Calculated properties

r2SCAN+rVV10//rev-vdW-DF2 run on Al(N(CH3)2)(Me-amd) adsorbed on Al/Ir-terminated IrAl(110), Me-amd: N,N'-dimethylacetamidinate (remark: the same calculation in rev-vdW-DF2 missed its lab check) finished: E_f (vs. Al(s), CH4(g), NH3(g), H2(g)) = 2.81 eV
RPBE//rev-vdW-DF2 run on Mo(PF3)3 adsorbed on Si-terminated tetragonal MoSi2(112) (remark: the same calculation in rev-vdW-DF2 missed its lab check) finished: E_f (vs. Mo(s), HF(g), PH3(g), H2(g)) = -4.55 eV
optB88-vdW//rev-vdW-DF2 run on cyclo-C(CHCH)CHCHCHCHCH adsorbed on Mo(111) (remark: the same calculation in rev-vdW-DF2 missed its lab check) finished: formation energy ΔE_f with respect to gaseous CH4 and H2 = 6.43 eV
optB88-vdW//rev-vdW-DF2 run on CHOH* on N/Ti-terminated TiN(100) (remark: the same calculation in rev-vdW-DF2 missed its lab check) finished: E_f [CH4(g)/H2O(g)/H2(g) reference] = 2.05 eV
RPBE//rev-vdW-DF2 run on cyclo[CH2CH2CHCHCH] adsorbed on Mo/N-terminated β-Mo2N(001) (remark: the same calculation in rev-vdW-DF2 missed its lab check) finished: formation energy ΔE_f with respect to gaseous CH4 and H2 = 5.32 eV
rev-vdW-DF2 run on Al(CH3)F/Al3Ti(110) (Al-terminated) (remark: this method missed its lab check) finished: E_f (vs. Al(s), CH4(g), HF(g), H2(g)) = -1.93 eV
rev-vdW-DF2 run on CCHCHC(CH)CHC adsorbed on Ru(0001) (remark: this method missed its lab check) finished: formation energy ΔE_f with respect to gaseous CH4 and H2 = 6.12 eV
HISS run on F occupying the oxygen site in underdense a-InGaZnO4 (ρ = 4.75 g cm⁻³), O site originally coordinated by Ga (1.83 Å), Zn (2.00 Å) and In (2.06 Å), E_F at the CBM, referenced to ½F2 and ½O2 (remark: a learned potential made the glass; not checked against measurements; one site in one model; includes a lasting rearrangement of the glass) finished: E_form, charge state -1 = -0.26 eV
HSE06 (relaxed in HSE06) run on Cl_i in a-Ga-Zn-O (Ga:Zn = 1:2), at a site where it rests at charge -1 as a chloride ion, with Cl bonded to Zn at 2.23 Å, Zn at 2.55 Å, Zn at 2.76 Å, Zn at 2.85 Å, Fermi level at the conduction band minimum, against ½Cl2 (remark: a learned potential made the glass; not checked against measurements; one site in one model) finished: E_form, charge state -1 = -0.47 eV
hybrid DFT (HSE06) run on O_i in a-Ga-Zn-O (Ga:Zn = 5:1), at a site where it rests at charge 0 as a peroxide ion, with O bonded to Zn at 2.05 Å, Ga at 2.11 Å, Ga at 2.34 Å, and O bonded to Ga at 1.83 Å, Fermi level at the conduction band minimum, against ½O2 (remark: a learned potential made the glass; not checked against measurements, and a related check on crystals missed; a single hole may be bound too weakly; one site in one model) finished: E_form, charge state -1 = -0.19 eV
r2SCAN+rVV10//rev-vdW-DF2 run on BOC(CF3)(CHC(CF3)(O)) on Rh(211) (remark: the same calculation in rev-vdW-DF2 missed its lab check; the slab's lower magnetic state isn't used) finished: formation energy with gas-phase BH3, H2O, CH4, HF and H2 molecules as reference = 5.39 eV
hybrid DFT (HSE06) run on fluorine substituting for oxygen in amorphous indium gallium zinc oxide (In:Ga:Zn = 1:1:2), at an O site with original bond lengths of 1.80 and 1.88 Å (Ga–O) and 1.96 Å (Zn–O), E_F at the CBM, relative to ½F2 and ½O2 (remark: a learned potential made the glass; not checked against measurements; one site in one model) finished: E_form, charge state +1 = -0.05 eV, E_form, charge state -1 = 0.86 eV
r2SCAN+rVV10//rev-vdW-DF2 run on PF2/Co(0001) adsorption system (remark: the same calculation in rev-vdW-DF2 missed its lab check) finished: E_f [HF(g)/PH3(g)/H2(g) reference] = -2.37 eV
optB88-vdW//rev-vdW-DF2 run on SiH3 on PF3-covered, Si-terminated CoSi2(111) (PF3 coverage 1.8 nm⁻²), supercell area of 1.12 nm² (remark: the same calculation in rev-vdW-DF2 missed its lab check on clean surfaces) finished: formation energy ΔE_f with respect to gaseous SiH4 and H2 = -0.75 eV, ΔE_ads relative to the clean surface (positive = weaker adsorption) = 0.06 eV
HISS run on self-trapped holes (a peroxide at charge +2) in amorphous In-Ga-Zn oxide (In:Ga:Zn = 2:1:3), on atoms within a few Å of an O site at the top of the valence band, originally bonded to Zn at 1.93 Å, Zn at 1.95 Å, Zn at 2.00 Å, In at 2.52 Å, Fermi level at the conduction band minimum, against the perfect film (remark: a learned potential made the glass; not checked against measurements, and a related check on crystals missed; one site in one model) finished: E_form, charge state +2 = 3.63 eV
rev-vdW-DF2 run on COOH adsorbed on Al-terminated RuAl(100) (remark: this method missed its lab check) finished: E_f [H2O(g)/CH4(g)/H2(g) reference] = 0.82 eV
hybrid DFT (HSE06) run on nitrogen substituting for oxygen in amorphous indium gallium zinc oxide (In:Ga:Zn = 1:4:1), mean over 5 sites with 3 Ga around the defect's anion, Fermi level at the conduction band minimum, against ½N2 and ½O2 (remark: a learned potential made the glass; not checked against measurements, and a related check on crystals missed; a single hole may be bound too weakly) finished: E_form, charge state 0 = 4.67 eV
DFT (r2SCAN) run on interstitial O2 in an amorphous In–Ga–Zn oxide with atomic ratio In:Ga:Zn = 1:3:6, at a site next to a void, relaxing in charge state 0 to triplet O2 with one O–Zn bond of 2.43 Å and the other O not bonded to any metal, Fermi level at the CBM, relative to O2 gas (remark: a learned potential made the glass; not checked against measurements, and a related check on crystals missed; without dispersion; one site in one model) finished: E_form, charge state 0 = 0.50 eV, E_form, charge state -1 = -0.14 eV, E_form, charge state -2 = -0.18 eV
optB88-vdW//rev-vdW-DF2 run on COOH/Cu(111) adsorption system (remark: the same calculation in rev-vdW-DF2 missed its lab check) finished: E_f [H2O(g)/CH4(g)/H2(g) reference] = 2.04 eV
r2SCAN+rVV10//rev-vdW-DF2 run on CH3NCCH on the Sc/Si-terminated ScSi(010) surface (c < a < b setting) (remark: the same calculation in rev-vdW-DF2 missed its lab check) finished: E_f [CH4(g)/NH3(g)/H2(g) reference] = 3.04 eV
HSE06 (relaxed in HSE06) run on F_i in a-Ga-Zn-O (Ga:Zn = 2:1), site of a twofold-coordinated fluoride anion at charge -1, F–Ga distances of 1.84 and 2.22 Å, Fermi energy at the conduction band edge, with respect to ½F2 (remark: a learned potential made the glass; not checked against measurements; one site in one model) finished: E_form, charge state -1 = -3.39 eV
RPBE//rev-vdW-DF2 run on Al(CH3)2 adsorbed on a NiAl(110) surface terminated by aluminum and nickel and already carrying 2.4 cyclopentadienyl ligands per square nanometer, supercell area of 1.64 nm² (remark: the same calculation in rev-vdW-DF2 missed its lab check on clean surfaces; the search may have missed a lower arrangement of the layer) finished: formation energy relative to Al(s), CH4(g) and H2(g) = 1.37 eV
rev-vdW-DF2 run on atomic O adsorbed on Ir(111) precovered with 3.1 acac per nm², 1.61 nm² cell, acac: acetylacetonate (remark: this method missed its lab check on clean surfaces; the layer rearranges into a lower form than its reference; the search may have missed a lower arrangement of the layer) finished: formation energy ΔE_f with respect to gaseous H2O and H2 = 0.58 eV
HISS run on substitutional N on the O site in amorphous In-Zn-O (In:Zn = 1:1), E_F = E_C, relative to ½N2 and ½O2, O site with In neighbors at 2.10, 2.14, 2.17 and 2.18 Å in the pristine host (remark: a learned potential made the glass; not checked against measurements, and a related check on crystals missed; a single hole may be bound too weakly; one site in one model) finished: E_form, charge state 0 = 5.15 eV